DFT results

Calculations on an MFM capacitor at V = 0 (film: Pca21 ZrO<sub>2</sub> (001), both electrodes: Mo (110)) (8 cation planes thick, bcc Mo strained to fit the film, abrupt single-domain model, polarization counted from cubic fluorite, with 1/2 H added for each outermost cation at its top interface) with LDA on r2SCAN+rVV10 geometries (remark: not checked against measurements) yield a polarisation-induced change in mean electron barrier Δφ<sub>n</sub> (both interfaces, up state minus down state) of -0.10 eV and an energy difference between polarization states (up minus down) of -0.14 J/m2.